First-principles data

* Bi1 Br1 Po1 (P3m1, trigonal), +3% uniaxial strain along [11-20]: PBE0 theoretical band gap 1.63 eV
* Ag1 Li1 O4 Sr2 (P4/mmm, tetragonal): HSE06 electron effective mass 0.95 m₀
* B1 N8 Sc1 Y6 (P2/m, monoclinic): r²SCAN density ρ 5.442 g/cm³, average nearest-neighbor distance 2.282 Å, a-axis lattice constant 5.997 Å, unit-cell edge length b 3.282 Å, c 10.97 Å, conventional unit-cell parameter β 97.87 °
* C10H6F6N2O2 (P-1, triclinic): rVV10 (remark: doubtful) directionally averaged hole effective mass (harmonic mean) 6.645 m₀
* B1 Se1 (Fmm2, orthorhombic): CAM-B3LYP theoretical band gap 5.83 eV
* Cd2 S3 Se2 Zn3 (R-3m, rhombohedral): MACE-MPA-0 (machine-learned potential) (remark: without LO-TO splitting) highest Γ-point phonon frequency 255 cm^-1
* Co1 Ni5 (P2/m, monoclinic): LAK near-Fermi-level density of states (DOS, window half-width ≈ 0.2 eV) 0.724 states/eV per atom, spin polarization near E_F -66.53 %, largest on-site spin moment 1.943 μB
* ScTlTe3 (Cmc21), on the lattice of ScInTe3: rev-vdW-DF2 theoretical band gap 0.00 eV
* Cu2 Sc2 Sn1 (P4/mbm, tetragonal): TM (remark: doubtful: the cell isn't fully relaxed) near-Fermi-level density of states (DOS, window half-width ≈ 0.2 eV) 0.451 states/eV per atom
* Au8In2SnPbSb4 (Cmmm), +4.5% shear strain between [100] and [010]: HSEsol+SOC theoretical band gap 0.00 eV
* Ge1 Ni6 Pt1 (P-6m2, hexagonal), spins alternating (0001) planes: rMS-RPBEl (remark: doubtful: it includes the strain energy of another functional's geometry) energy with respect to the ferromagnetically initialized state 0.01 meV per Ni atom
* Al3 La1 Pd4 (R-3m, rhombohedral): PBEsol E_f -0.87 eV atom⁻¹
* MgTaRh2 (Fm-3m): r²SCAN near-Fermi-level density of states (DOS, window half-width ≈ 0.2 eV) 0.719 states/eV per atom, mean Fermi speed 3.309 10⁵ m/s, single-crystal elastic constant C11 188.7 GPa, single-crystal elastic constant C12 210.5 GPa, single-crystal elastic constant C44 90.65 GPa
* Ca1 Cl6 K1 Sb1 (P312, trigonal): HSE06 density ρ 2.333 g/cm³, average nearest-neighbor distance 2.731 Å, a-axis lattice constant 7.058 Å, average K-site bond length (6 nearest neighbors) 3.214 Å
* cubic YOH (F-43m): r²SCAN electron effective mass 0.65 m₀
* Ba2PbMnO6 (P-3m1), spins parallel: PBEsol volume per atom 15.8 Å³/atom